r2SCAN+rVV10 run on ordered Hf0.8Ti0.2SeTe (P3m1, #156), ε_[1-100] = -0.75%, uniaxial finished: volume = 27.3 Å³/atom
B3LYP run on MgPbSe3Zn (P3m1, #156), lattice parameters set to PbCdZnSe3 values finished: computed band gap = 2.32 eV
B3LYP run on tetragonal rutile O2Sn, (100) plane strained biaxially by -3% finished: computed band gap = 3.61 eV; vs experiment: O2Sn (P42/mnm): band gap 3.7 eV (n-type)
r2SCAN+rVV10 run on AlBNP (C2/m, #12), under 15 GPa pressure finished: longest distance from Al to its first shell of neighbours = 2.032 Å, change in volume = -10.34 %
SevenNet-0 (machine-learned potential) run on CuInSbSe4 (Imma, #74) finished: bulk modulus = 51 GPa
SevenNet-0 (machine-learned potential) run on La2MnFe3As4 (P-4m2) (remark: not the ground state) finished: volume = 17.5 Å³/atom
GAM run on NaO4SbTl2 (I-4, #82) finished: lowest optical phonon at the zone centre (negative if imaginary) = -25.47 cm⁻¹, mean electronic relative permittivity = 4.213, long-wavelength refractive index (mean over directions) = 2.053
HSE06+D3(BJ) run on MoS5Se3W2Zr (Pm, #6), uniaxial ε_[100] = +1%, ε⊥ = 0 (remark: doubtful: the average over energy may be far from the value at the Fermi level itself, and can even change the other way) finished: density of states within about 0.4 eV of the Fermi level = 0.156 states/eV per atom
r2SCAN run on CaCu4LaMg4 (P-1, #2) (remark: doubtful: it includes the strain energy of another functional's geometry) finished: formation energy = -0.12 eV/atom
r2SCAN run on Cd2Hg5Te7 (R-3m, #166), lattice parameters set to Hg5Zn2Te7 values finished: mean distance to the nearest neighbour = 2.991 Å, mean distance from the Cd site to its 6 nearest neighbours = 2.989 Å
HSE06 run on La2O6PbSn (R3, #146) finished: onset of strong absorption (10 per μm) = 4.252 eV, reflectance at 589 nm = 12.38 %, refractive index at 589 nm = 2.086, extinction coefficient at 589 nm = 0.000, refractive index at 193 nm = 2.304, extinction coefficient at 193 nm = 0.759
PET-OMat-S (machine-learned potential) run on Mn2Fe3Co3 (R-3m) finished: volume = 10.4 Å³/atom
MACE-MPA-0 (machine-learned potential) run on CGe2Si11 (Imm2, #44), (100) plane strained biaxially by +2.4% finished: volume = 19.8 Å³/atom
HSE06 run on C8NbSi2Ti4W (Pm, #6) finished: computed band gap = 0.00 eV
HSE06 run on Ag2BaGeSi (I4mm, #107) finished: computed band gap = 0.00 eV
r2SCAN run on Al2Ga5P3Sb4 (R3m, #160) finished: lattice constant a = 4.142 Å, lattice constant c = 71.06 Å, density = 4.636 g/cm³, mean distance to the nearest neighbour = 2.479 Å
evGW@r2SCAN run on Ba2LaRuO6 (R-3), +3% uniaxial strain along [0001], other dimensions held finished: computed band gap = 2.51 eV
HSE06 run on Cu2Rh3 (R-3m, #166) finished: formation energy = 0.03 eV/atom
PBEsol run on In4N3P (Cm, #8), (001) plane strained biaxially by +1.6% finished: volume = 17.9 Å³/atom
HSE06 run on Cu2MnS3SeSi (Cm, #8) finished: computed band gap = 2.34 eV
LDA run on CrRbSe2 (R-3m, #166) finished: formation energy = -0.81 eV/atom
r2SCAN+D3(BJ) run on ordered LaInSe0.5S2.5 (Cm, #8) finished: hole mass (harmonic mean over directions) = 0.869 m_e
r2SCAN run on InNi4 (Immm, #71), FM finished: net magnetic moment = 0.36 μB/atom
PET-OMAD-S (machine-learned potential) run on L21 AlNbRu2 finished: formation energy = -0.64 eV/atom